Relaxed structures from a DFT study of V at the coincidence interface of Cu(111) with Si-terminated 3C-SiC(111)

They can include metastable forms and reference structures, such as a clean host or a free molecule. Learned potentials proposed many of the starting structures, and made any amorphous part.

A periodic cell (C36Cu90Si36V, net moment 2.4 μB), relaxed in r2SCAN with the first 31 atoms held:
163
Lattice="8.8487 2.1895 0 -6.3205 6.5684 0 0 0 24.6907" pbc="T T T"
Si -6.311 6.565 21.035
Si -2.102 2.193 21.056
Si 0.854 2.906 21.062
Si 3.801 3.646 21.059
Si -4.214 4.379 21.062
Si -1.255 5.106 21.078
Si 1.691 5.828 21.056
Si -3.354 7.295 21.056
Si -0.404 8.031 21.062
C 4.23 1.941 21.624
C 2.111 4.128 21.624
C 5.064 4.869 21.624
C 1.278 1.195 21.674
C 7.186 2.686 21.674
C -0.829 3.401 21.689
C -2.945 5.589 21.689
C 0.008 6.327 21.689
C 2.941 7.057 21.674
Cu 1.317 2.078 23.549
Cu -1.25 2.238 23.498
Cu 6.401 2.279 23.549
Cu -0.014 4.308 23.487
Cu -2.566 4.429 23.487
Cu -3.741 6.535 23.498
Cu 1.226 6.544 23.498
Cu -6.311 6.565 23.499
Cu -1.185 6.579 23.487
Cu 3.686 6.581 23.549
Cu 3.895 2.175 23.578
Cu 2.481 4.3 23.578
Cu 5.029 4.463 23.578
Cu -0.005 1.444 0.9
Cu 5.102 1.45 0.902
Cu 2.56 1.451 0.908
Cu -1.274 3.643 0.874
Cu 1.258 3.611 0.901
Cu 3.805 3.641 0.918
Cu 6.322 3.656 0.908
Cu -5.04 5.847 0.9
Cu -2.501 5.849 0.874
Cu 0.021 5.806 0.876
Cu 2.532 5.812 0.908
Cu 5.053 5.857 0.9
Cu 1.289 8.006 0.899
Cu -1.247 5.095 2.944
Cu 1.285 0.716 2.963
Cu -2.512 2.912 2.956
Cu 0.009 2.9 2.958
Cu 2.547 2.9 2.97
Cu 5.081 2.903 2.971
Cu 7.601 2.902 2.963
Cu -3.771 5.102 2.953
Cu 1.28 5.084 2.959
Cu 3.81 5.097 2.972
Cu -2.498 7.284 2.959
Cu 0.031 7.274 2.959
Cu 2.55 7.283 2.963
Cu -1.244 2.17 5.021
Cu 1.288 2.165 5.019
Cu 3.823 2.166 5.021
Cu 6.348 2.164 5.024
Cu 2.552 4.348 5.021
Cu -2.504 4.36 5.021
Cu 0.017 4.354 5.018
Cu 5.084 4.361 5.015
Cu -6.294 6.545 5.016
Cu -3.76 6.542 5.011
Cu -1.234 6.545 5.026
Cu 1.292 6.534 5.024
Cu 3.816 6.544 5.021
Cu 0.03 1.429 7.066
Cu 2.567 1.423 7.074
Cu 5.091 1.437 7.095
Cu -1.243 3.622 7.091
Cu 1.289 3.608 7.087
Cu 3.834 3.619 7.089
Cu 6.35 3.626 7.077
Cu -5.024 5.804 7.061
Cu -2.492 5.809 7.091
Cu 0.028 5.802 7.09
Cu 2.558 5.784 7.083
Cu 5.082 5.813 7.087
Cu 1.299 7.988 7.064
Cu 1.292 0.676 9.111
Cu -0.011 2.854 9.145
Cu 7.613 2.871 9.104
Cu -3.748 5.106 9.141
Cu 2.566 7.245 9.105
Cu 0.054 7.252 9.139
Cu -2.532 2.9 9.154
V 2.58 2.87 9.235
Cu 5.124 2.899 9.175
Cu -1.225 5.054 9.178
Cu 1.277 5.058 9.159
Cu 3.824 5.102 9.172
Cu -2.435 7.253 9.161
Cu 2.546 8.719 11.121
Cu -1.325 2.114 11.187
Cu 6.345 2.074 11.203
Cu 1.361 6.491 11.181
Cu -3.757 6.618 11.183
Cu 3.882 6.572 11.21
Cu 1.196 2.15 11.264
Cu 0.013 4.308 11.269
Cu 5.069 4.322 11.326
Cu -2.504 4.366 11.274
Cu -1.196 6.492 11.271
Cu 3.849 2.131 11.424
Cu 2.559 4.361 11.386
Si 0.007 0.009 13.443
Si 6.747 4.371 13.446
Si -1.254 5.11 13.431
Si 1.709 5.857 13.446
Si -0.424 8.011 13.444
Si 2.94 0.728 13.459
Si 0.831 2.948 13.471
Si 3.805 3.661 13.49
Si -4.185 4.385 13.451
C 1.264 1.234 14.109
C 4.213 1.946 14.106
C 7.164 2.668 14.101
C -0.852 3.412 14.121
C 2.114 4.148 14.113
C 5.071 4.871 14.121
C -2.934 5.603 14.117
C 0.012 6.32 14.109
C 2.973 7.067 14.107
Si 1.269 1.224 16.004
Si 4.217 1.948 16.014
Si 7.169 2.672 15.997
Si -0.841 3.409 16.012
Si 2.116 4.143 16.017
Si 5.066 4.867 16.018
Si -2.939 5.6 16.01
Si 0.01 6.325 16.004
Si 2.964 7.061 16
C -0.418 1.703 16.628
C 2.534 2.437 16.634
C 5.486 3.162 16.632
C -2.523 3.898 16.644
C 0.427 4.622 16.637
C 3.38 5.358 16.635
C -4.626 6.089 16.629
C -1.674 6.814 16.636
C 1.275 7.541 16.626
Si -0.415 1.702 18.521
Si 2.537 2.432 18.532
Si 5.487 3.163 18.531
Si -2.523 3.895 18.539
Si 0.428 4.619 18.536
Si 3.378 5.353 18.532
Si -4.626 6.083 18.522
Si -1.673 6.813 18.536
Si 1.273 7.54 18.52
C 3.801 3.649 19.145
C -6.312 6.568 19.142
C -2.094 2.191 19.152
C 0.848 2.911 19.154
C -4.211 4.385 19.155
C -1.256 5.109 19.169
C 1.689 5.841 19.152
C -3.363 7.293 19.151
C -0.405 8.029 19.154

A periodic cell (C36Cu90Si36V, net moment 2.2 μB), relaxed in r2SCAN with the first 31 atoms held:
163
Lattice="8.8487 2.1895 0 -6.3205 6.5684 0 0 0 24.6907" pbc="T T T"
Si -6.311 6.565 21.035
Si -2.102 2.193 21.056
Si 0.854 2.906 21.062
Si 3.801 3.646 21.059
Si -4.214 4.379 21.062
Si -1.255 5.106 21.078
Si 1.691 5.828 21.056
Si -3.354 7.295 21.056
Si -0.404 8.031 21.062
C 4.23 1.941 21.624
C 2.111 4.128 21.624
C 5.064 4.869 21.624
C 1.278 1.195 21.674
C 7.186 2.686 21.674
C -0.829 3.401 21.689
C -2.945 5.589 21.689
C 0.008 6.327 21.689
C 2.941 7.057 21.674
Cu 1.317 2.078 23.549
Cu -1.25 2.238 23.498
Cu 6.401 2.279 23.549
Cu -0.014 4.308 23.487
Cu -2.566 4.429 23.487
Cu -3.741 6.535 23.498
Cu 1.226 6.544 23.498
Cu -6.311 6.565 23.499
Cu -1.185 6.579 23.487
Cu 3.686 6.581 23.549
Cu 3.895 2.175 23.578
Cu 2.481 4.3 23.578
Cu 5.029 4.463 23.578
Cu 0.004 1.452 0.9
Cu 2.568 1.458 0.908
Cu 5.111 1.457 0.903
Cu 1.268 3.618 0.902
Cu 3.813 3.647 0.918
Cu -1.267 3.651 0.875
Cu 6.332 3.663 0.908
Cu 0.03 5.813 0.875
Cu 2.54 5.816 0.905
Cu -5.032 5.855 0.896
Cu -2.491 5.856 0.876
Cu 5.065 5.867 0.898
Cu 1.298 8.014 0.9
Cu -1.228 5.109 2.947
Cu 1.301 0.731 2.961
Cu -2.498 2.927 2.959
Cu 0.025 2.914 2.956
Cu 2.566 2.913 2.97
Cu 5.097 2.917 2.973
Cu 7.619 2.916 2.962
Cu -3.756 5.124 2.953
Cu 1.299 5.097 2.959
Cu 3.834 5.113 2.964
Cu -2.478 7.298 2.962
Cu 0.047 7.289 2.959
Cu 2.567 7.292 2.955
Cu -1.223 2.189 5.017
Cu 1.313 2.186 5.014
Cu 3.85 2.188 5.03
Cu 6.374 2.183 5.026
Cu -2.485 4.388 5.014
Cu 0.048 4.373 5.019
Cu 2.591 4.373 5.009
Cu 5.107 4.38 5.026
Cu -6.271 6.556 5.003
Cu -3.735 6.576 5.022
Cu -1.205 6.565 5.032
Cu 1.317 6.552 5.021
Cu 3.844 6.568 5.015
Cu 0.056 1.443 7.048
Cu 2.596 1.467 7.089
Cu 5.13 1.46 7.102
Cu 1.347 3.642 7.067
Cu 3.868 3.644 7.101
Cu -1.216 3.653 7.079
Cu 6.38 3.651 7.087
Cu -4.989 5.836 7.058
Cu -2.461 5.849 7.093
Cu 0.069 5.817 7.101
Cu 2.601 5.821 7.075
Cu 5.112 5.842 7.085
Cu 1.329 8.006 7.062
Cu 1.365 0.715 9.113
Cu 7.639 2.882 9.105
Cu -3.708 5.112 9.137
Cu 2.622 7.295 9.103
Cu -2.501 2.916 9.159
V 0.077 2.9 9.162
Cu 2.641 2.921 9.185
Cu 5.141 2.921 9.188
Cu -1.21 5.122 9.18
Cu 1.351 5.107 9.161
Cu 3.854 5.105 9.169
Cu -2.433 7.32 9.167
Cu 0.083 7.274 9.151
Cu -6.26 6.575 11.117
Cu -1.284 2.14 11.206
Cu 6.381 2.12 11.229
Cu 1.402 6.536 11.191
Cu -3.712 6.622 11.186
Cu 3.926 6.6 11.196
Cu 1.317 2.189 11.255
Cu -2.444 4.4 11.265
Cu 0.064 4.375 11.293
Cu 2.615 4.381 11.324
Cu -1.167 6.553 11.285
Cu 3.858 2.184 11.372
Cu 5.119 4.37 11.357
Si 2.933 0.739 13.446
Si -4.19 4.376 13.45
Si 6.735 4.356 13.45
Si -1.268 5.111 13.435
Si 1.692 5.839 13.448
Si 2.52 8.745 13.44
Si 0.828 2.938 13.476
Si 3.792 3.651 13.468
Si -0.433 8.002 13.462
C 1.247 1.222 14.101
C 4.208 1.942 14.113
C 7.156 2.655 14.112
C -0.858 3.404 14.109
C 2.104 4.138 14.118
C 5.059 4.862 14.118
C -2.948 5.606 14.112
C 0.003 6.312 14.122
C 2.962 7.049 14.104
Si 1.258 1.218 16.001
Si 4.212 1.943 16.014
Si 7.161 2.665 16.003
Si -0.847 3.403 16.008
Si 2.109 4.135 16.018
Si 5.058 4.861 16.014
Si -2.948 5.599 16.006
Si 0.002 6.319 16.012
Si 2.956 7.051 15.999
C -0.426 1.699 16.627
C 2.526 2.429 16.633
C 5.48 3.157 16.636
C -2.529 3.894 16.636
C 0.42 4.616 16.64
C 3.374 5.351 16.637
C -4.634 6.084 16.626
C -1.682 6.81 16.64
C 1.27 7.534 16.631
Si -0.419 1.7 18.521
Si 2.533 2.428 18.532
Si 5.483 3.16 18.532
Si -2.526 3.893 18.535
Si 0.424 4.615 18.537
Si 3.374 5.349 18.532
Si -4.63 6.08 18.52
Si -1.678 6.81 18.537
Si 1.27 7.536 18.522
C 3.797 3.645 19.146
C -6.316 6.565 19.143
C -2.098 2.189 19.151
C 0.844 2.908 19.154
C -4.214 4.382 19.154
C -1.259 5.106 19.169
C 1.686 5.838 19.153
C -3.367 7.29 19.152
C -0.408 8.026 19.155

A slab (C36Cu91Si36V, net moment 5.6 μB), relaxed in r2SCAN with the first 31 atoms held:
164
Lattice="8.8487 2.1895 0 -6.3205 6.5684 0 0 0 35.41" pbc="T T F"
Si -2.102 2.193 14.074
Si 0.854 2.906 14.081
Si 3.801 3.646 14.077
Si -4.214 4.379 14.081
Si -1.255 5.105 14.096
Si 1.691 5.828 14.074
Si -6.311 6.565 14.053
Si -3.354 7.295 14.074
Si -0.404 8.031 14.081
C 4.23 1.941 14.643
C 2.111 4.127 14.643
C 5.064 4.869 14.643
C 1.278 1.195 14.693
C 7.186 2.686 14.693
C -0.829 3.401 14.708
C -2.944 5.589 14.708
C 0.008 6.327 14.708
C 2.941 7.057 14.693
Cu -1.25 2.238 16.516
Cu -0.014 4.308 16.505
Cu -2.566 4.429 16.505
Cu -3.741 6.535 16.516
Cu 1.226 6.544 16.516
Cu -6.311 6.565 16.517
Cu -1.185 6.579 16.505
Cu 1.317 2.078 16.568
Cu 3.895 2.175 16.596
Cu 6.401 2.278 16.568
Cu 2.481 4.3 16.596
Cu 5.029 4.463 16.596
Cu 3.686 6.581 16.568
V 2.121 4.135 4.84
Si 2.957 0.74 6.507
Si -2.101 2.195 6.54
Si 0.845 2.911 6.468
Si 3.814 3.642 6.469
Si -1.241 5.103 6.506
Si 1.691 5.848 6.465
Si -6.303 6.563 6.533
Si 4.631 6.551 6.5
Si -0.42 8.016 6.527
C 1.272 1.214 7.119
C 4.226 1.942 7.128
C 7.172 2.672 7.101
C -0.834 3.402 7.124
C 2.117 4.134 7.147
C 5.067 4.86 7.128
C -2.942 5.59 7.088
C 0.009 6.323 7.126
C 2.956 7.054 7.121
Si 1.276 1.214 9.021
Si 4.222 1.942 9.028
Si 7.172 2.672 9.027
Si -0.833 3.405 9.027
Si 2.116 4.132 9.007
Si 5.063 4.863 9.028
Si -2.94 5.592 9.015
Si 0.009 6.319 9.026
Si 2.959 7.05 9.021
C -0.412 1.699 9.639
C 2.536 2.43 9.645
C 5.488 3.159 9.646
C -2.52 3.892 9.648
C 0.432 4.617 9.65
C 3.377 5.349 9.646
C -4.625 6.078 9.638
C -1.677 6.806 9.648
C 1.273 7.538 9.64
Si -0.412 1.7 11.54
Si 2.538 2.428 11.545
Si 5.487 3.16 11.549
Si 3.377 5.348 11.545
Si -4.623 6.077 11.538
Si 1.272 7.538 11.54
Si -2.521 3.894 11.552
Si 0.43 4.616 11.551
Si -1.675 6.807 11.552
C -2.092 2.189 12.165
C 0.85 2.909 12.169
C 3.801 3.646 12.159
C -4.21 4.38 12.169
C -1.255 5.105 12.184
C 1.69 5.839 12.166
C -6.311 6.565 12.156
C -3.363 7.289 12.166
C -0.406 8.026 12.168
Cu -0.008 1.45 18.612
Cu 2.555 1.457 18.62
Cu 5.098 1.454 18.613
Cu -1.278 3.649 18.587
Cu 1.257 3.617 18.613
Cu 3.802 3.644 18.629
Cu 6.32 3.659 18.621
Cu 0.018 5.813 18.586
Cu 2.531 5.817 18.621
Cu -5.043 5.852 18.612
Cu -2.505 5.853 18.586
Cu 5.051 5.862 18.614
Cu 1.288 8.011 18.612
Cu 1.27 0.724 20.68
Cu -2.525 2.917 20.675
Cu -0.004 2.907 20.672
Cu 2.533 2.909 20.686
Cu 5.068 2.909 20.688
Cu 7.592 2.908 20.681
Cu -3.783 5.112 20.673
Cu -1.257 5.101 20.66
Cu 1.268 5.093 20.674
Cu 3.801 5.103 20.688
Cu -2.513 7.291 20.674
Cu 0.017 7.282 20.672
Cu 2.539 7.289 20.681
Cu -1.264 2.177 22.739
Cu 1.263 2.177 22.741
Cu 3.796 2.176 22.74
Cu 6.327 2.173 22.741
Cu -2.525 4.37 22.735
Cu -0.001 4.365 22.735
Cu 2.53 4.367 22.74
Cu 5.061 4.367 22.74
Cu -3.786 6.558 22.739
Cu -1.258 6.555 22.735
Cu 1.269 6.552 22.739
Cu 3.798 6.559 22.741
Cu 2.532 8.744 22.744
Cu -0.002 1.448 24.804
Cu 2.527 1.449 24.803
Cu 5.056 1.447 24.805
Cu -1.266 3.637 24.802
Cu 1.263 3.637 24.804
Cu 3.792 3.637 24.803
Cu 6.319 3.636 24.804
Cu -5.055 5.828 24.805
Cu -2.527 5.828 24.803
Cu 0 5.826 24.804
Cu 2.529 5.827 24.805
Cu 5.056 5.827 24.803
Cu 1.264 8.014 24.806
Cu 1.259 0.713 26.86
Cu -2.532 2.9 26.861
Cu -0.005 2.901 26.86
Cu 2.524 2.9 26.861
Cu 5.052 2.9 26.861
Cu 7.579 2.899 26.861
Cu -3.795 5.09 26.86
Cu -1.268 5.089 26.861
Cu 1.261 5.09 26.862
Cu 3.789 5.09 26.861
Cu -2.532 7.279 26.861
Cu -0.004 7.278 26.862
Cu 2.526 7.28 26.861
Cu -1.268 2.169 28.902
Cu 1.26 2.17 28.902
Cu 3.788 2.169 28.903
Cu 6.316 2.168 28.903
Cu -2.532 4.358 28.903
Cu -0.003 4.359 28.903
Cu 2.525 4.359 28.904
Cu 5.053 4.358 28.904
Cu -3.797 6.548 28.901
Cu -1.268 6.548 28.904
Cu 1.261 6.548 28.904
Cu 3.789 6.548 28.903
Cu 2.523 8.738 28.902

A slab (C36Cu90Si36V, net moment 8.8 μB), relaxed in r2SCAN with the first 31 atoms held:
163
Lattice="8.8487 2.1895 0 -6.3205 6.5684 0 0 0 35.41" pbc="T T F"
Si -2.102 2.193 14.074
Si 0.854 2.906 14.081
Si 3.801 3.646 14.077
Si -4.214 4.379 14.081
Si -1.255 5.105 14.096
Si 1.691 5.828 14.074
Si -6.311 6.565 14.053
Si -3.354 7.295 14.074
Si -0.404 8.031 14.081
C 4.23 1.941 14.643
C 2.111 4.127 14.643
C 5.064 4.869 14.643
C 1.278 1.195 14.693
C 7.186 2.686 14.693
C -0.829 3.401 14.708
C -2.944 5.589 14.708
C 0.008 6.327 14.708
C 2.941 7.057 14.693
Cu -1.25 2.238 16.516
Cu -0.014 4.308 16.505
Cu -2.566 4.429 16.505
Cu -3.741 6.535 16.516
Cu 1.226 6.544 16.516
Cu -6.311 6.565 16.517
Cu -1.185 6.579 16.505
Cu 1.317 2.078 16.568
Cu 3.895 2.175 16.596
Cu 6.401 2.278 16.568
Cu 2.481 4.3 16.596
Cu 5.029 4.463 16.596
Cu 3.686 6.581 16.568
Si -2.099 2.188 6.506
Si 0.851 2.918 6.506
Si 3.802 3.646 6.504
Si -4.202 4.375 6.506
Si -1.255 5.106 6.501
Si 1.694 5.834 6.506
Si -6.311 6.566 6.502
Si -3.359 7.295 6.506
Si -0.413 8.024 6.506
C 1.274 1.214 7.11
C 4.223 1.943 7.118
C 7.172 2.673 7.11
C -0.834 3.403 7.114
C 2.116 4.132 7.118
C 5.066 4.863 7.118
C -2.939 5.593 7.114
C 0.009 6.321 7.114
C 2.959 7.052 7.11
Si 1.274 1.214 9.018
Si 4.224 1.943 9.024
Si 7.172 2.673 9.018
Si -0.834 3.403 9.023
Si 2.116 4.132 9.024
Si 5.065 4.863 9.024
Si -2.939 5.593 9.023
Si 0.009 6.321 9.023
Si 2.959 7.051 9.018
C -0.412 1.699 9.637
C 2.537 2.428 9.643
C 5.489 3.16 9.643
C -2.519 3.891 9.647
C 0.429 4.618 9.647
C 3.379 5.351 9.643
C -4.626 6.079 9.637
C -1.675 6.808 9.647
C 1.274 7.539 9.637
Si -0.412 1.701 11.539
Si 2.538 2.428 11.547
Si 5.488 3.161 11.547
Si 3.378 5.349 11.547
Si -4.625 6.078 11.539
Si 1.272 7.538 11.539
Si -2.52 3.892 11.553
Si 0.429 4.616 11.553
Si -1.673 6.809 11.553
C -2.092 2.188 12.164
C 0.85 2.909 12.166
C 3.801 3.646 12.157
C -4.21 4.381 12.167
C -1.255 5.106 12.182
C 1.69 5.839 12.164
C -6.311 6.565 12.155
C -3.363 7.289 12.164
C -0.405 8.027 12.167
Cu -0.008 1.45 18.612
Cu 2.555 1.457 18.62
Cu 5.098 1.455 18.613
Cu -1.279 3.649 18.586
Cu 1.256 3.617 18.613
Cu 3.801 3.644 18.63
Cu 6.32 3.659 18.621
Cu 0.018 5.813 18.586
Cu 2.529 5.814 18.618
Cu -5.045 5.853 18.61
Cu -2.505 5.854 18.587
Cu 5.053 5.864 18.611
Cu 1.287 8.011 18.614
Cu 1.269 0.725 20.68
Cu -2.524 2.918 20.675
Cu -0.004 2.908 20.67
Cu 2.532 2.91 20.687
Cu 5.067 2.908 20.689
Cu 7.59 2.908 20.682
Cu -3.786 5.116 20.669
Cu -1.257 5.102 20.66
Cu 1.267 5.094 20.674
Cu 3.804 5.106 20.683
Cu -2.512 7.292 20.676
Cu 0.016 7.285 20.674
Cu 2.538 7.286 20.676
Cu -1.264 2.179 22.739
Cu 1.261 2.179 22.742
Cu 3.795 2.178 22.744
Cu 6.326 2.176 22.745
Cu -2.53 4.375 22.727
Cu -0.001 4.365 22.735
Cu 2.536 4.371 22.732
Cu 5.064 4.369 22.741
Cu -3.787 6.563 22.74
Cu -1.257 6.555 22.74
Cu 1.267 6.551 22.74
Cu 3.798 6.561 22.738
Cu 2.531 8.739 22.735
Cu -0.004 1.441 24.802
Cu 5.057 1.449 24.809
Cu 2.522 1.455 24.812
Cu -1.272 3.645 24.799
Cu 1.273 3.642 24.801
Cu 3.8 3.64 24.803
Cu 6.327 3.642 24.811
Cu -5.055 5.828 24.8
Cu -2.53 5.835 24.802
Cu 0.001 5.819 24.812
Cu 2.532 5.83 24.8
Cu 5.056 5.831 24.799
Cu 1.262 8.009 24.804
Cu 1.285 0.701 26.872
Cu -2.559 2.892 26.872
V -0.004 2.908 26.947
Cu 2.555 2.912 26.876
Cu 5.064 2.901 26.867
Cu 7.572 2.877 26.874
Cu -3.789 5.085 26.858
Cu -1.285 5.116 26.874
Cu 1.266 5.124 26.873
Cu 3.78 5.097 26.859
Cu -2.533 7.295 26.866
Cu -0.011 7.276 26.866
Cu 2.536 7.293 26.858
Cu 3.801 2.169 28.922
Cu 6.309 2.167 28.921
Cu -2.526 4.359 28.906
Cu 2.523 4.363 28.907
Cu 5.039 4.359 28.912
Cu -3.783 6.543 28.909
Cu -1.267 6.564 28.921
Cu 1.267 6.57 28.91
Cu 3.792 6.553 28.902
Cu 2.528 8.747 28.905
Cu -1.283 2.164 28.985
Cu 1.279 2.164 28.985
Cu 0 4.385 28.985

A slab (C36Cu90Si36V, net moment 5.6 μB), relaxed in r2SCAN with the first 31 atoms held:
163
Lattice="8.8487 2.1895 0 -6.3205 6.5684 0 0 0 35.41" pbc="T T F"
Si -2.102 2.193 14.074
Si 0.854 2.906 14.081
Si 3.801 3.646 14.077
Si -4.214 4.379 14.081
Si -1.255 5.105 14.096
Si 1.691 5.828 14.074
Si -6.311 6.565 14.053
Si -3.354 7.295 14.074
Si -0.404 8.031 14.081
C 4.23 1.941 14.643
C 2.111 4.127 14.643
C 5.064 4.869 14.643
C 1.278 1.195 14.693
C 7.186 2.686 14.693
C -0.829 3.401 14.708
C -2.944 5.589 14.708
C 0.008 6.327 14.708
C 2.941 7.057 14.693
Cu -1.25 2.238 16.516
Cu -0.014 4.308 16.505
Cu -2.566 4.429 16.505
Cu -3.741 6.535 16.516
Cu 1.226 6.544 16.516
Cu -6.311 6.565 16.517
Cu -1.185 6.579 16.505
Cu 1.317 2.078 16.568
Cu 3.895 2.175 16.596
Cu 6.401 2.278 16.568
Cu 2.481 4.3 16.596
Cu 5.029 4.463 16.596
Cu 3.686 6.581 16.568
V 4.218 1.946 4.84
Si 0.007 0.005 6.54
Si 0.871 2.912 6.499
Si 3.799 3.659 6.469
Si -4.192 4.372 6.526
Si 6.739 4.369 6.506
Si -1.259 5.118 6.505
Si 1.688 5.828 6.537
Si -3.37 7.285 6.465
Si -0.405 8.021 6.468
C 1.273 1.21 7.121
C 4.221 1.943 7.146
C 7.172 2.671 7.119
C -0.831 3.402 7.088
C 2.117 4.135 7.128
C 5.065 4.865 7.128
C -2.941 5.591 7.126
C 0.01 6.322 7.124
C 2.96 7.051 7.099
Si 1.275 1.215 9.021
Si 4.223 1.943 9.007
Si 7.17 2.674 9.022
Si -0.834 3.403 9.014
Si 2.116 4.13 9.028
Si 5.067 4.862 9.028
Si -2.937 5.593 9.026
Si 0.007 6.321 9.026
Si 2.959 7.051 9.027
C -0.412 1.7 9.637
C 2.539 2.427 9.646
C 5.487 3.158 9.645
C -2.516 3.89 9.648
C 0.428 4.617 9.648
C 3.38 5.35 9.646
C -4.626 6.079 9.64
C -1.675 6.81 9.65
C 1.274 7.539 9.639
Si -0.412 1.702 11.538
Si 2.539 2.427 11.545
Si 5.488 3.16 11.546
Si 3.379 5.349 11.549
Si -4.625 6.078 11.54
Si 1.272 7.538 11.54
Si -2.518 3.891 11.552
Si 0.428 4.614 11.552
Si -1.673 6.809 11.551
C -2.092 2.188 12.166
C 0.85 2.909 12.169
C 3.801 3.646 12.159
C -4.208 4.38 12.168
C -1.255 5.106 12.184
C 1.69 5.839 12.165
C -6.311 6.566 12.155
C -3.362 7.289 12.166
C -0.405 8.026 12.169
Cu -0.008 1.449 18.612
Cu 2.555 1.456 18.62
Cu 5.098 1.454 18.613
Cu -1.279 3.648 18.587
Cu 1.256 3.617 18.614
Cu 3.801 3.644 18.629
Cu 6.32 3.659 18.622
Cu 0.018 5.812 18.587
Cu 2.531 5.816 18.62
Cu -5.043 5.851 18.611
Cu -2.504 5.853 18.587
Cu 5.051 5.862 18.613
Cu 1.288 8.011 18.612
Cu 1.27 0.722 20.679
Cu -2.526 2.915 20.676
Cu -0.005 2.905 20.673
Cu 2.532 2.906 20.688
Cu 5.066 2.907 20.689
Cu 7.589 2.906 20.68
Cu -3.782 5.111 20.673
Cu -1.257 5.1 20.661
Cu 1.268 5.09 20.674
Cu 3.8 5.101 20.687
Cu -2.512 7.29 20.674
Cu 0.017 7.281 20.672
Cu 2.539 7.287 20.68
Cu -1.266 2.175 22.74
Cu 1.264 2.174 22.742
Cu 3.796 2.176 22.747
Cu 6.324 2.172 22.741
Cu -2.524 4.371 22.735
Cu 0.001 4.362 22.736
Cu 2.531 4.364 22.739
Cu 5.059 4.367 22.741
Cu 1.269 6.55 22.736
Cu -3.785 6.56 22.738
Cu -1.256 6.555 22.736
Cu 3.799 6.559 22.737
Cu 2.531 8.743 22.741
Cu -0.005 1.443 24.801
Cu 2.53 1.447 24.813
Cu 5.054 1.445 24.814
Cu -1.266 3.634 24.8
Cu 1.269 3.63 24.802
Cu 3.792 3.631 24.813
Cu 6.312 3.63 24.802
Cu -5.055 5.828 24.798
Cu -2.526 5.832 24.802
Cu 0.003 5.822 24.802
Cu 2.532 5.822 24.798
Cu 5.055 5.826 24.801
Cu 1.261 8.009 24.799
Cu -0.003 2.901 26.85
Cu 7.575 2.897 26.846
Cu -3.792 5.09 26.846
Cu 1.262 5.082 26.848
Cu 2.527 7.276 26.847
Cu 1.265 0.714 26.858
Cu -2.531 2.894 26.85
Cu 2.544 2.885 26.896
Cu 5.032 2.886 26.896
Cu -1.271 5.087 26.851
Cu 3.79 5.079 26.859
Cu -2.532 7.299 26.895
Cu -0.011 7.277 26.86
Cu -1.277 2.165 28.897
Cu 1.235 2.167 28.87
Cu 6.34 2.163 28.87
Cu 0.001 4.348 28.9
Cu -2.528 4.363 28.899
Cu 2.514 4.379 28.87
Cu 5.064 4.377 28.872
Cu -3.811 6.525 28.868
Cu -1.255 6.523 28.872
Cu 3.786 6.54 28.897
Cu 1.258 6.551 28.898
Cu 2.53 8.734 28.896
